Calculated properties

When S substituting for Cl (next to 3 Ca and 3 Sr) in BaSrCa2N2Cl2 in R3m (1 in 8) is calculated with DFT-PBE, the lattice constant a is 3.832 Å, the lattice constant c is 42.02 Å, the mean distance from the doped site to its 6 nearest neighbours is 2.945 Å and the change in volume per atom is -0.294 %.

We ran DFT (r2SCAN) on PbSb2O6 in P-31m and found that its lattice constant a is 5.318 Å and its lattice constant c is 5.409 Å. Measurements on it find a = 5.298, c = 5.375 Å (hexagonal, X-ray diffraction).